Compound & Space group & System & Functional & Surface energy [J/m^2] & measured \\
\hline
BiAsSe & C2/m & (110) surface, ending in Se over BiAs & r²SCAN+rVV10 & 0.49 & - \\
Ru2CrSn(100) surface & Fm-3m & a half-occupied layer of Ru termination above CrSn & r2SCAN & 2.75 & - \\
ErNi2B2(101) surface & C2/c & NiB termination above Er & r2SCAN & 2.47 & - \\
MoSi2-type TaNi2(001) surface & - & Ni termination above Ta & r2SCAN & 2.71 & - \\
SbO(SO4) & P-1 & (010) surface plane, O termination above S and O & r2SCAN & 0.13 & - \\
LaAl2Ge2(0001) surface & P-3m1 & Al termination above Ge & r2SCAN & 0.83 & - \\
monazite-type YPO4(011) surface & - & O termination above O and YP & r2SCAN & 0.62 & - \\
BaTm2CoO5 & Pnma & (100) surface, ending in 2 O over Tm & r²SCAN+U & 1.25 & - \\
BaNiS2(111) surface & P4/nmm & Ni termination above Ba & r2SCAN & 0.47 & - \\
AuCu3-type YSn3 & Pm-3m & (100) surface, ending in half a plane of Sn over YSn & r2SCAN & 0.53 & - \\
PuPt2(111) surface & Fd-3m & a half-occupied layer of Pt termination above Pu & r2SCAN & 1.66 & - \\
MgB(0001) surface & R-3m & Mg termination above 2 B & r2SCAN & 0.94 & - \\
SrAlSi & P-6m2 & (0001) surface, ending in half a plane of Sr over AlSi & r2SCAN & 1.04 & - \\
β-Li3TiF6(310) surface & - & Li termination above Li2F3, 3 F, Li and LiF2 & r²SCAN+U & 0.44 & - \\
L12 MgAg3(111) surface & Pm-3m & MgAg3 termination above MgAg3 & r2SCAN & 0.93 & - \\
A15 Cr(100) surface & - & a half-occupied layer of Cr termination above 3 Cr & r2SCAN & 3.72 & Cr (bcc, Im-3m): mean surface energy = 2.2 J/m² \\
pre-perovskite PbTiO3 & I4/m & (110) surface, ending in Pb over O & r2SCAN & 0.40 & - \\
BaAl2Si3O4N4(130) surface & Cmc21 & AlON2 termination above Si & r2SCAN & 1.72 & - \\
Mg3WN4(110) surface & Pmn21 & Mg termination above N and Mg & r2SCAN & 1.29 & - \\
ZnBeSe2(001) surface & P-4m2 & a half-occupied layer of Zn termination above Se & r2SCAN & 0.80 & - \\
TiCu2 & Cmcm & (001) surface, ending in TiCu2 over TiCu2 & r2SCAN & 1.81 & - \\
K2Co(CO3)2·4H2O & P21/c & (100) surface, ending in H over O & r²SCAN+U+rVV10 & 0.32 & - \\
V2O5(100) surface & Pnma & O termination above VO2 & r²SCAN+rVV10 & 0.20 & - \\
CeRh2Ge2(101) surface & I4/mmm & Ge termination above Rh & r2SCAN & 1.50 & - \\
Th3P4-type La3Se4(110) surface & - & a half-occupied layer of Se termination above La & r²SCAN+rVV10 & 0.96 & - \\
Ag2Mg2SeO6(13-1) surface & C2/m & O termination above 2 O & r2SCAN & 0.79 & - \\
Rb3Au7(010) surface & Cmmm & a half-occupied layer of Au termination above Rb & r2SCAN & 0.48 & - \\
Ba3In2Al3 & P63/mmc & (0001) surface, ending in half a plane of Ba over In & r2SCAN & 0.44 & - \\
CaZnSn(11-24) surface & P63/mmc & CaZnSn termination above CaZnSn & r2SCAN & 0.82 & - \\
La2NiRh2 & Cmce & (001) surface, ending in half a plane of Ni over La & r2SCAN & 1.23 & - \\
Y5Sn3(0001) surface & P63/mcm & a half-occupied layer of Y termination above Y3Sn3 & r2SCAN & 1.04 & - \\
Ti3O3N2 & Cmcm & (100) surface, ending in Ti3O3N2 over Ti3O3N2 & r2SCAN & 1.07 & - \\